DFT results

## rutile GeO2 (P42/mnm) with H on 1.04% of the O sites (7.5×10²⁰ cm⁻³), periodic array of neutral dopants, at the undoped r2SCAN lattice, no spin-orbit coupling
TASK on r2SCAN geometries results
remark: not checked against measurements
number of free electrons per dopant: 1

## Sn-substituted AlP (F-43m, 3.12% Sn occupancy on the Al site, 7.6×10²⁰ cm⁻³), non-SOC calculation, ordered array of neutral impurities, host at its undoped r2SCAN lattice constants
DFT-r2SCAN results
remark: not checked against measurements
number of free electrons per dopant: 1

## Te-substituted AlSb (F-43m, 3.12% Te occupancy on the Sb site, 5.4×10²⁰ cm⁻³), ordered neutral dopants, r2SCAN+rVV10 lattice parameters of the pristine host, spin-orbit coupling neglected
TASK on r2SCAN geometries results
remark: not checked against measurements
number of free electrons per dopant: 1

## Ge-substituted α-Ga2O3 (R-3c) ([Ge] = 1.3×10²¹ cm⁻³, 3.12% of Ga sites), non-SOC calculation, ordered array of neutral impurities, host at its undoped r2SCAN lattice constants
HSE06 on r2SCAN geometries results
remark: not checked against measurements
number of free electrons per dopant: 1
computed band gap of the undoped host: 4.616 eV

## sulfur-doped c-BN (F-43m) (S on 6.25% of N sites, 5.3×10²¹ S atoms per cm³), non-SOC calculation, ordered array of neutral impurities, host at its undoped r2SCAN lattice constants
LAK on r2SCAN geometries results
remark: not checked against measurements
number of free electrons per dopant: 1